Formula	Space group	Case	Method	Sn Mössbauer isomer shift with respect to CaSnO3 or SnO2 [mm/s]	Mössbauer quadrupole splitting of tin [mm/s]	Principal component of the electric field gradient at the tin site [×10²¹ V/m²]	Sn-site field-gradient asymmetry parameter
SnMnF6	P312	119Sn Mössbauer spectrum	r2SCAN	-0.28	0.18	-2.21	0.00